elementary step Ir(acac)(CO)2* → Ir(CO)2* + acac* on Ir(111) predosed with Al to 11.2 per nm², 1.61 nm² cell, acac: acetylacetonate
functional: RPBE//rev-vdW-DF2
remark: the surface itself rearranges; the layer rearranges into a higher form than its reference, and a lower one may exist; the search may have missed a lower arrangement of the layer; no saddle was found on the path; it binds differently on the clean surface
E_max(covered) − E_max(clean) along the proposed path, each referenced to the gas: -2.24 eV

reaction Rh(CH2CHCH2)(CO)2* → Rh(CH2CHCH2)(CO)* + CO* on Si-terminated MnP-type RhSi(011) (axes b < a < c) precovered with 12.6 H per nm², cell cross-section 1.58 nm^2
functional: RPBE//rev-vdW-DF2
remark: the surface itself rearranges; the layer rearranges into a higher form than its reference, and a lower one may exist; no saddle was found on the path; the clean surface's value is doubtful
E_max(covered) − E_max(clean) along the proposed path, each referenced to the gas: 2.13 eV

Al(CH3)3* → Al(CH3)2* + CH3* step on a mixed Al/Ir-terminated IrAl(110) slab carrying 7.8 co-adsorbed CH3 per nm² beforehand, cell cross-section 1.02 nm^2
functional: r2SCAN+rVV10//rev-vdW-DF2
remark: the same calculation in rev-vdW-DF2 missed its lab check on clean surfaces' barriers; the surface itself rearranges; the layer rearranges into a higher form than its reference, and a lower one may exist; the clean surface was searched harder than the layer; getting through the layer probably has a higher barrier; no saddle was found on the path; it binds differently on the clean surface; the clean surface's value is doubtful
E_max(covered) − E_max(clean) along the proposed path, each referenced to the gas: 3.02 eV

Si2H6* dissociation into SiH3SiH2* and H* on Si-terminated TaSi2(10-12) with 9.2 preadsorbed Cl atoms per nm², cell cross-section 1.53 nm^2
functional: RPBE//rev-vdW-DF2
remark: the layer has a lower arrangement that the search missed; the surface itself rearranges; counts from the reactant's rearranged layer; the top may be too high, as its layer is in a higher form than the reactant's; may include a further rebuilding of the surface; the layer is metastable; no saddle was found on the path; it binds differently on the clean surface; the clean surface's value is doubtful
E_max(covered) − E_max(clean) along the proposed path, each referenced to the gas: 2.94 eV

the reaction Ni(CH2CHCH2)2* → Ni(CH2CHCH2)* + CH2CHCH2* on Ni/Si-terminated NiSi(111) precovered with 2.6 N(CH3)2 per nm², 1.16 nm² cell
functional: r2SCAN+rVV10//rev-vdW-DF2
remark: the same calculation in rev-vdW-DF2 missed its lab check on clean surfaces' barriers; the layer rearranges into a higher form than its reference, and a lower one may exist; no saddle was found on the path; it binds differently on the clean surface
E_max(covered) − E_max(clean) along the proposed path, each referenced to the gas: 1.41 eV

dissociation of adsorbed RuCl4 into RuCl3* and Cl* on the Ru/Si-terminated (110) surface of CsCl-type RuSi at an extra Si precoverage of 14.4 nm⁻², cell cross-section 0.97 nm^2
functional: r2SCAN+rVV10//rev-vdW-DF2
remark: the same calculation in rev-vdW-DF2 missed its lab check on clean surfaces' barriers; no saddle was found on the path; may be bound too weakly, as this method favours another spin; further bonds break past the saddle; it binds differently on the clean surface
E_max(covered) − E_max(clean) along the proposed path, each referenced to the gas: 2.97 eV